Calculated properties

At the r2SCAN level, the aluminum sulfide Al2S3 (R-3c, #167) shows a lattice thermal conductivity in its best direction at 300 K by the Boltzmann equation in r2SCAN of 12.80 W/(m K).
According to r2SCAN+rVV10, HfH2S (P-3m1, #164) (temperature: 300) has a lattice thermal conductivity in its best direction at 300 K by the Boltzmann equation in r2SCAN of 17.20 W/(m K), a mean lattice thermal conductivity with one isotope of each element at 300 K by the Boltzmann equation in r2SCAN of 13.13 W/(m K), a share of the heat-carrying phonons' scattering that is by four-phonon collisions at 300 K by the Boltzmann equation in r2SCAN of 8.6 %, a free path beyond which half of the heat is carried at 300 K by the Boltzmann equation in r2SCAN of 45.4 nm, a lattice thermal conductivity along a at 300 K by the Boltzmann equation in r2SCAN of 17.20 W/(m K) and a lattice thermal conductivity along b at 300 K by the Boltzmann equation in r2SCAN of 17.20 W/(m K).
According to r2SCAN, LiPN2 (I-42d) has a lattice thermal conductivity in its best direction at 300 K by the Boltzmann equation in r2SCAN of 46.88 W/(m K).
At the r2SCAN level, the calcium silver vanadium oxide CaAgVO4 (Pnma, #62) shows a lattice thermal conductivity in its best direction at 300 K by the Boltzmann equation in r2SCAN of 2.28 W/(m K).
At the r2SCAN level, the beryllium aluminum sulfide BeAl2S4 (I-4, #82) (temperature: 300) shows a lattice thermal conductivity in its best direction at 300 K by the Boltzmann equation in r2SCAN of 26.67 W/(m K), a mean lattice thermal conductivity with one isotope of each element at 300 K by the Boltzmann equation in r2SCAN of 24.22 W/(m K), a share of the heat-carrying phonons' scattering that is by four-phonon collisions at 300 K by the Boltzmann equation in r2SCAN of 4.5 %, a free path beyond which half of the heat is carried at 300 K by the Boltzmann equation in r2SCAN of 105.7 nm, a lattice thermal conductivity along a at 300 K by the Boltzmann equation in r2SCAN of 22.45 W/(m K) and a lattice thermal conductivity along b at 300 K by the Boltzmann equation in r2SCAN of 22.45 W/(m K).
According to r2SCAN, the lithium silver oxide LiAgO (I4/mmm, #139) has a lattice thermal conductivity in its best direction at 300 K by the Boltzmann equation in r2SCAN of 7.27 W/(m K).
At the r2SCAN+rVV10 level, NaSnP (P63mc) shows a lattice thermal conductivity in its best direction at 300 K by the Boltzmann equation in r2SCAN of 5.16 W/(m K).
At the r2SCAN level, OsSn (P213) shows a lattice thermal conductivity in its best direction at 300 K by the Boltzmann equation in r2SCAN of 3.41 W/(m K).
According to r2SCAN, pyrite-type ZnSe2 has a lattice thermal conductivity in its best direction at 300 K by the Boltzmann equation in r2SCAN of 1.43 W/(m K).
According to r2SCAN+rVV10, the copper indium aluminum telluride Cu2InAlTe4 (I-4, #82) has a lattice thermal conductivity in its best direction at 300 K by the Boltzmann equation in r2SCAN of 8.46 W/(m K).
According to r2SCAN, LiBO2 (I-42d, #122) has a lattice thermal conductivity in its best direction at 300 K by the Boltzmann equation in r2SCAN of 37.86 W/(m K).
At the r2SCAN+rVV10 level, Ca3SnSe4 (R-3m) (temperature: 300) shows a lattice thermal conductivity in its best direction at 300 K by the Boltzmann equation in r2SCAN of 2.25 W/(m K), a mean lattice thermal conductivity with one isotope of each element at 300 K by the Boltzmann equation in r2SCAN of 2.17 W/(m K), a share of the heat-carrying phonons' scattering that is by four-phonon collisions at 300 K by the Boltzmann equation in r2SCAN of 16.8 %, a free path beyond which half of the heat is carried at 300 K by the Boltzmann equation in r2SCAN of 8.3 nm, a lattice thermal conductivity along a at 300 K by the Boltzmann equation in r2SCAN of 2.25 W/(m K) and a lattice thermal conductivity along b at 300 K by the Boltzmann equation in r2SCAN of 2.25 W/(m K).